Calculated properties

DFT-r2SCAN gives MnNiF6 (11-20) [R-3] (4.9 Å film) an electron affinity (EA) of 7.98 eV.

DFT-HSE06 gives the (11-20) surface of AlBNP [P3m1] (6.3 Å film) an electron affinity (EA) of 3.01 eV.

DFT-PBEsol gives the (100) surface of YTaN2O [Pnma] (5.7 Å film) an electron affinity (EA) of 2.75 eV.

HISS predicts that NaBTiO4 (1 0 0) [I-4] (4.9 Å film) has an electron affinity (EA) of 0.87 eV.

HISS gives Cs2CuAuI6 (1 0 0) [I4/mmm] (16.1 Å film) an electron affinity (EA) of 4.88 eV.

MGGAC gives CsGaBiH (11-20) [P3m1] (6.8 Å film) an electron affinity (EA) of 2.38 eV.

r²SCAN+D3(BJ)-ATM predicts that K2Na2HgAs2 (11-20) [R-3m] (13.3 Å film) has an electron affinity (EA) of 2.44 eV.

DFT-r2SCAN gives InAl4PSb4 (1 0 0) [I-4] (14.4 Å film) an electron affinity (EA) of 4.46 eV.

vdW-DF gives a (001)-oriented film of CsHg2GaSe4 (about 9 Å thick (on the ordered crystal's own axes)) an electron affinity (EA) of 3.38 eV.

DFT-r2SCAN predicts that a (010) film of HCdOF (about 11 Å thick (on the ordered crystal's own axes)) has an electron affinity (EA) of 4.44 eV.

TASK gives a (110)-oriented film of Ba2AuP (about 8 Å thick (on the ordered crystal's own axes), with Bi for the outermost P) an electron affinity (EA) of 2.12 eV.

DFT-HSE06 gives AuGaTe3 (0 1 0) [P-1] (19.2 Å film) an electron affinity (EA) of 4.51 eV.

HSE12 gives BaSn2O3 (0 0 1) [Imma] (10.3 Å film) an electron affinity (EA) of 2.85 eV.

r²SCAN-L predicts that Pb4CdTe5 (1 0 0) [C2/m] (11.6 Å film) has an electron affinity (EA) of 3.89 eV.

r²SCAN+rVV10 predicts that FrCdI3 (0 0 1) [C2/m] (12.2 Å film) has an electron affinity (EA) of 2.62 eV.

DFT-PBEsol predicts that Ba2AuCuAs2 (11-20) [P-6m2] (4.4 Å film) has an electron affinity (EA) of 2.35 eV.